Computed values

MoBr4 adsorbed on Mo(110) precovered with 10.7 H per nm², 1.12 nm² cell / r2SCAN+rVV10//rev-vdW-DF2 (remark: the same calculation in rev-vdW-DF2 missed its lab check on clean surfaces; it may split as it lands) / energy of adsorption (negative = exothermic) -5.15 eV
RuH2(PF3)4 adsorbed on Ru(0001) already carrying 10.1 H adatoms per square nanometre, 1.59 nm² cell / r2SCAN+rVV10//rev-vdW-DF2 (remark: the same calculation in rev-vdW-DF2 missed its lab check on clean surfaces; an adsorbed state may be short-lived; it may split as it lands; the search may have missed a lower arrangement of the layer) / energy of adsorption (negative = exothermic) -0.74 eV
Ti(CH3)Cl3 on I-covered, Si-terminated TiSi2(111) (C54 phase, I coverage 5.9 nm⁻²), 1.36 nm² cell / r2SCAN+rVV10//rev-vdW-DF2 (remark: the same calculation in rev-vdW-DF2 missed its lab check on clean surfaces; an adsorbed state may be short-lived; the layer has a lower arrangement that the search missed) / energy of adsorption (negative = exothermic) -0.46 eV
MoO2Cl2 on the SrO-terminated, hydroxylated tetragonal SrTiO3(001) surface (3.3 nm⁻² OH bridging two Sr atoms, 3.3 nm⁻² lattice OH), coverage 0.83 per nm², intact / r2SCAN+rVV10 (remark: not checked against measurements; the real surface's reconstruction is left out; the surface is metastable, as it has a lower form; at best metastable, as a reacted form is lower in r2SCAN+rVV10) / adsorption energy, defined as E(adsorbate/surface) − E(surface) − E(free adsorbate) -3.43 eV
Co(Me-amd)2 adsorbed on Si-terminated CoSi2(111) precovered with 2.0 Me-amd per nm², 1.49 nm² cell, Me-amd: N,N'-dimethylacetamidinate / optB88-vdW//rev-vdW-DF2 (remark: the same calculation in rev-vdW-DF2 missed its lab check on clean surfaces; the layer rearranges into a higher form than its reference, and a lower one may exist) / energy of adsorption (negative = exothermic) -2.76 eV / shift in adsorption energy vs. the clean surface (positive if weaker) 1.33 eV
pyridine adsorbed on AlN(10-10), with one F on each top Al and one H on each top N, coverage 1.08 per nm², intact / HSE06-D3//r2SCAN+rVV10 (remark: not checked against measurements) / adsorption energy, defined as E(adsorbate/surface) − E(surface) − E(free adsorbate) -0.74 eV
Si2Cl6/CoSi(100) adsorption system (Co/Si-terminated, 3.4 PF3/nm² preadsorbed), 1.17 nm² cell / rev-vdW-DF2 (remark: this method missed its lab check on clean surfaces) / energy of adsorption (negative = exothermic) -1.05 eV
atomic I adsorbed on Si-terminated tetragonal WSi2(112) precovered with 4.8 Cl per nm², 1.24 nm² cell / optB88-vdW//rev-vdW-DF2 (remark: the same calculation in rev-vdW-DF2 missed its lab check on clean surfaces; the surface itself rearranges; the layer rearranges into a higher form than its reference, and a lower one may exist) / energy of adsorption (negative = exothermic) -2.05 eV / shift in adsorption energy vs. the clean surface (positive if weaker) 0.70 eV
RuO4 on fluorinated cubic bixbyite Y2O3(111) with F_br at 3.1 nm⁻², coverage 0.52 per nm², intact / RPBE-D3//r2SCAN+rVV10 (remark: not checked against measurements) / adsorption energy, defined as E(adsorbate/surface) − E(surface) − E(free adsorbate) -0.71 eV
AlCl3 adsorbed on the Al/Sc-terminated (111) surface of Al3Sc precovered with Al at 16.4 nm⁻², 1.16 nm² cell / optB88-vdW//rev-vdW-DF2 (remark: the same calculation in rev-vdW-DF2 missed its lab check on clean surfaces; the surface itself rearranges; an adsorbed state may be short-lived) / energy of adsorption (negative = exothermic) -1.89 eV / shift in adsorption energy vs. the clean surface (positive if weaker) -0.05 eV
cyclo[C(CO)CHCHCHCH] adsorbed on Rh(100) / rev-vdW-DF2 (remark: this method missed its lab check) / energy of adsorption (negative = exothermic) -3.92 eV / formation energy relative to H2O(g), CH4(g) and H2(g) 5.25 eV
OH on the (111) face of fluorinated bixbyite In2O3 with 10.1 F/nm², coverage 0.56 per nm², intact / r2SCAN+rVV10 (remark: not checked against measurements; one of several forms of this termination; a bond of the surface opens) / adsorption energy, defined as E(adsorbate/surface) − E(surface) − E(free adsorbate) -1.22 eV